Computed values

gas-phase silylation reaction VOCl3 + Si2H6 → VO(SiH3)Cl2 + SiH3Cl | ωB97X-D3(BJ) (remark: a species has a lower, rearranged form) | V-Si bond length in the first product (bond formed by the reaction): 2.45 Å | MBO(V–Si) for the new bond in the first product: 0.90 | Hirshfeld charge of V in the first product: 0.38 e